Computed values

We ran r²SCAN on Ti<sub>4</sub>CoRu<sub>5</sub>Ir<sub>2</sub>Al<sub>4</sub> (space group Imm2) (dopant pair: middle) and found that its closest separation of the Co atom pair is 4.254 Å.
When CoSi<sub>31</sub> (space group P1) (two widely spaced dopants) is calculated with r²SCAN (remark: doubtful: a label or description may not fit the structure that was computed), the closest separation of the Co atom pair is 3.833 Å.